crystal  symmetry  system  method  remark  result
bare Ta(110)  -  surface Ta atom (bonded to H and 10 Ta; level with the adsorbate-free surface's top heavy atom; one of 3 alike) beside reacted AsH3 (split into As (on Ta) and 3 × H (on Ta)), coverage 0.81 per nm²  r²SCAN on r²SCAN+rVV10 geometries  other products may be lower  ground-state q_Bader(Ta) 0.06 e; Bader charge of Ta with the core hole (hole charge included) -0.64 e; spread of the Ta 4f7/2 initial-state shifts across like atoms (highest minus lowest) 0.13 eV
Ti2CN  #141  vacancy-assisted Ta migration, ordered alloy, substitutional on the Ti site, paired with a Ti vacancy  r2SCAN  -  net atomic charge of Ta from Bader analysis, lowest-energy state 2.19 e; μ(Ta) in the lowest-energy state 0 Bohr magnetons; ground-state relaxation volume 0.7 Å^3; shortest Ta-N distance in the lowest-energy state 2.08 Å; shortest Ta-C distance in the lowest-energy state 2.11 Å
amorphous Al2O3 sandwiched between TaN(001) electrodes with 4.8 additional O atoms/nm²  -  Ta atom (bonded to 1 C at 1.82 Å and 5 N at 2.14 to 2.67 Å; bonded to the added C; 0.3 Å outside the electrode's outer plane) at C on O's site (2.1 Å into the amorphous Al2O3 from the electrode's outer plane) in a stack  r2SCAN  one small model of the interface; the stack has a lower, rebuilt form  q_Bader(Ta) in the ground state 2.12 e
Ni2Si  #62  vacancy-assisted Ta migration, Ni sublattice, paired with V_Ni, lattice parameters b < a < c  r2SCAN  -  net Bader charge of the Ta atom in the transition state 1.09 e; magnetic moment of Ta at the transition state 0 Bohr magnetons; relaxation volume at the saddle point 9.3 Å^3; minimum Ta-Si distance at the transition state 2.48 Å; minimum Ta-Ni distance at the transition state 2.53 Å